| formula | case | method | remark | result |
|---|---|---|---|---|
| OH-terminated amorphous HfO2 (6.7 OH nm⁻²) | reaction O-H* + Hf(NMe2)4 → O-Hf(NMe2)3* + HNMe2 (Hf(NMe2)4 = tetrakis(dimethylamido)hafnium) at a full inhibitor layer of pinacolborane (bound by HBpin + H* → BC6H12O2* + H2; 3.3 per nm²), less one molecule per cell,, 1.19 nm² periodic slab, gas held at 10 Pa | transition-state theory on r²SCAN+rVV10 | not checked against measurements; a surface atom is drawn up, over an unknown barrier; an unconfirmed saddle; one patch of a glass that a learned potential made; with estimated vibrations | log₁₀ of the Arrhenius prefactor for the surface reaction starting from the adsorbed state, in s⁻¹, at 250 °C 9.9; decadic logarithm of the rate coefficient in s⁻¹ for reaction out of the adsorbed state at 250 °C -16.4 |
| bare Cu(111) | reaction CoCp(CO)2 → Co(C5H5)(CO)* + CO* (CoCp(CO)2 = dicarbonyl(cyclopentadienyl)cobalt) at a full inhibitor layer of aniline (bound by aniline → C6H6N* + ½ H2; 5.4 per nm²), 1.48 nm² cell, gas at 10 Pa | transition-state theory on r²SCAN+rVV10 | not checked against measurements; a surface atom is drawn up, over an unknown barrier; from a constrained structure, not a true saddle; with estimated vibrations | log₁₀ of the Arrhenius prefactor for the surface reaction starting from the adsorbed state, in s⁻¹, at 250 °C 12.6; decadic logarithm of the rate coefficient in s⁻¹ for reaction out of the adsorbed state at 250 °C -19.7 |
| OH-terminated amorphous Al2O3 (7.2 OH nm⁻²) | reaction O-H* + MoCl5 → O-MoCl4* + HCl at a full inhibitor layer of trimethoxy(phenyl)silane (bound by SiPh(OMe)3 + H* → SiC8H11O2* + CH4O; 1.8 per nm²), 1.11 nm² periodic slab, gas held at 10 Pa | transition-state theory on r²SCAN+rVV10 | not checked against measurements; one patch of a glass that a learned potential made; the slab has a lower form; with estimated vibrations | log₁₀ of the Arrhenius prefactor for the surface reaction starting from the adsorbed state, in s⁻¹, at 400 °C 13.2; decadic logarithm of the rate coefficient in s⁻¹ for reaction out of the adsorbed state at 400 °C 3.9 |
| clean Ru(0001) | reaction HfCp2Me2 → Hf(C5H5)Me2* + C5H5* (HfCp2Me2 = bis(cyclopentadienyl)dimethylhafnium) at a full inhibitor layer of acetic acid (bound by AcOH → C2H3O2* + ½ H2; 7.6 per nm²), 1.57 nm² periodic slab, gas held at 10 Pa | transition-state theory on r²SCAN+rVV10 | not checked against measurements; a structure isn't fully relaxed; a surface atom is drawn up, over an unknown barrier; from a constrained structure, not a true saddle; the inhibitors move aside, over an unknown barrier; the top may be a constrained point on the way into the layer; with estimated vibrations | log₁₀ of the Arrhenius prefactor for the surface reaction starting from the adsorbed state, in s⁻¹, at 250 °C 10.6; decadic logarithm of the rate coefficient in s⁻¹ for reaction out of the adsorbed state at 250 °C -55.0 |
| clean W(110) | reaction Hf(OiPr)4 → C12H27HfO4* + H* (by C-H scission; Hf(OiPr)4 = tetraisopropoxohafnium) at a full inhibitor layer of aniline (bound by aniline → C6H6N* + ½ H2; 2.7 per nm²), 1.48 nm² periodic slab, gas held at 10 Pa | transition-state theory on r²SCAN+rVV10 | not checked against measurements; with estimated vibrations | log₁₀ of the Arrhenius prefactor for the surface reaction starting from the adsorbed state, in s⁻¹, at 250 °C 9.6; decadic logarithm of the rate coefficient in s⁻¹ for reaction out of the adsorbed state at 250 °C -1.2 |
| wurtzite-type CoO(0001) surface with a bridging OH coverage of 5.7 nm⁻² (model of the native oxide of Co) | reaction Ru(tmm)(CO)3 → Ru(tmm)(CO)2* + CO (Ru(tmm)(CO)3 = tricarbonyl(trimethylenemethane)ruthenium) at a full inhibitor layer of ethanol (bound by EtOH + OH* → C2H5O* + H2O; 5.7 per nm²), 1.40 nm² periodic slab, gas held at 10 Pa | transition-state theory on r²SCAN+rVV10 | not checked against measurements; from a constrained structure, not a true saddle; the inhibitors move aside, over an unknown barrier; with estimated vibrations | log₁₀ of the Arrhenius prefactor for the surface reaction starting from the adsorbed state, in s⁻¹, at 250 °C 13.0; decadic logarithm of the rate coefficient in s⁻¹ for reaction out of the adsorbed state at 250 °C -30.5 |
| clean Pt(111) | reaction [C4H7O]* + MoCl5 → Cl* + [C4H7O]MoCl4* at a full inhibitor layer of butanal (bound by butanal → C4H7O* + ½ H2; 5.4 per nm²), 1.67 nm² periodic slab, gas held at 10 Pa | transition-state theory on r²SCAN+rVV10 | not checked against measurements; an unconfirmed saddle; the adsorbed precursor is ionized, so this holds only at about one per cell; the reference layer relaxed to a lower form; with estimated vibrations | log₁₀ of the Arrhenius prefactor for the surface reaction starting from the adsorbed state, in s⁻¹, at 400 °C 11.9; decadic logarithm of the rate coefficient in s⁻¹ for reaction out of the adsorbed state at 400 °C 0.9 |
| amorphous Si2N2O with 1.7 NH2, 3.4 OH and 3.4 NH per nm² | reaction O-[C3H9Si]* + Ru(EtCp)2 → O-Ru(EtCp)* + [C3H9Si]EtCp (Ru(EtCp)2 = bis(ethylcyclopentadienyl)ruthenium) at a full inhibitor layer of (dimethylamino)trimethylsilane (bound by SiMe3(NMe2) + H* → SiC3H9* + C2H7N; 2.5 per nm²), less one molecule per cell,, 1.18 nm² cell, gas at 10 Pa | transition-state theory on r²SCAN+rVV10 | not checked against measurements; a higher saddle may lie on the way; from a constrained structure, not a true saddle; its edge-sharing tetrahedra may be unusually reactive; one patch of a glass that a learned potential made; the slab has a lower form; with estimated vibrations | log₁₀ of the Arrhenius prefactor for the surface reaction starting from the adsorbed state, in s⁻¹, at 250 °C 12.8; decadic logarithm of the rate coefficient in s⁻¹ for reaction out of the adsorbed state at 250 °C -26.4 |
| NH2/NH-terminated amorphous Si3N4 (4.3 NH2/nm², 4.3 NH/nm²) | reaction [C7H5O2]* + Hf(NMe2)4 → NMe2* + [C7H5O2]Hf(NMe2)3 (Hf(NMe2)4 = tetrakis(dimethylamido)hafnium) at a full inhibitor layer of benzoic acid (bound by PhCOOH + NH2* → C7H5O2* + NH3; 4.3 per nm²), 1.16 nm² periodic slab, gas held at 10 Pa | transition-state theory on r²SCAN+rVV10 | not checked against measurements; from a constrained structure, not a true saddle; its edge-sharing tetrahedra may be unusually reactive; one patch of a glass that a learned potential made; the slab has a lower form; with estimated vibrations | log₁₀ of the Arrhenius prefactor for the surface reaction starting from the adsorbed state, in s⁻¹, at 250 °C 8.6; decadic logarithm of the rate coefficient in s⁻¹ for reaction out of the adsorbed state at 250 °C -84.0 |
| amorphous SiO2 with 4.1 OH per nm² | reaction O-H* + Si(NCO)4 → O-Si(NCO)3* + HNCO at a full inhibitor layer of (dimethylamino)trimethylsilane (bound by SiMe3(NMe2) + H* → SiC3H9* + C2H7N; 2.8 per nm²), 1.45 nm² cell, gas at 10 Pa | transition-state theory on r²SCAN+rVV10 | not checked against measurements; one patch of a glass that a learned potential made; the slab has a lower form; with estimated vibrations | log₁₀ of the Arrhenius prefactor for the surface reaction starting from the adsorbed state, in s⁻¹, at 250 °C 10.0; decadic logarithm of the rate coefficient in s⁻¹ for reaction out of the adsorbed state at 250 °C -14.3 |
| bare TiN(100) | reaction RuCpEt(CO)2 → Ru(C5H5)Et(CO)* + CO* (RuCpEt(CO)2 = dicarbonyl(cyclopentadienyl)(ethyl)ruthenium) at a full inhibitor layer of butanethiol (bound by BuSH → C4H9S* + ½ H2; 5.6 per nm²), less one molecule per cell,, 1.78 nm² cell, gas at 10 Pa | transition-state theory on r²SCAN+rVV10 | not checked against measurements; a higher saddle may lie on the way; a spectator ligand has slipped on or left its metal; an unconfirmed saddle; its electronic state is in doubt; the inhibitors move aside, over an unknown barrier; the reference layer relaxed to a lower form; with estimated vibrations | log₁₀ of the Arrhenius prefactor for the surface reaction starting from the adsorbed state, in s⁻¹, at 250 °C 12.0; decadic logarithm of the rate coefficient in s⁻¹ for reaction out of the adsorbed state at 250 °C -15.5 |
| clean Mo(110) | reaction MoCl5 → MoCl4* + Cl* at a full inhibitor layer of butyltrihydroxysilane (bound by Si(nBu)(OH)3 → SiC4H11O3* + ½ H2; 5.2 per nm²), 1.54 nm² periodic slab, gas held at 10 Pa | transition-state theory on r²SCAN+rVV10 | not checked against measurements; each molecule is taken to wait as the bound ion; from a constrained structure, not a true saddle; includes a rearrangement of the surface; the adsorbed precursor is ionized, so this holds only at about one per cell; the inhibitors move aside, over an unknown barrier; the reference layer relaxed to a lower form; the top may be a constrained point on the way into the layer; with estimated vibrations | log₁₀ of the Arrhenius prefactor for the surface reaction starting from the adsorbed state, in s⁻¹, at 400 °C 12.2; decadic logarithm of the rate coefficient in s⁻¹ for reaction out of the adsorbed state at 400 °C -10.2 |